Simulation summary

The band of the antisymmetric deformation of CH3 bonded to Al (4 modes per cell) at the reacting site after the step Si-H* + AlMe3 → Si-AlMe2* + CH4 on Si(100)-(2×1), with one H on each dimer atom (1.2 nm² cell) was studied in r2SCAN+rVV10 (remark: the product may have lower forms), where its harmonic wavenumber (intensity-weighted mean) equals 1426 cm-1 and its harmonic wavenumber with D in place of H equals 1031 cm-1.

The band of the antisymmetric Hf-Cl stretch of Cl bonded to Hf (one mode per cell) at the reacting site after the step N-H* + HfCl4 → N-HfCl3* + HCl on (101)-oriented alpha-cristobalite SiO2 with 4.9 surface NH2 sites per nm² (cell area 1.6 nm²) was studied in HSE06-D3(BJ) (remark: such values missed their lab check in r2SCAN+rVV10; one of several forms of this termination; the product may have lower forms; less sure, as it couples to atoms that were held), where its harmonic wavenumber equals 315 cm-1.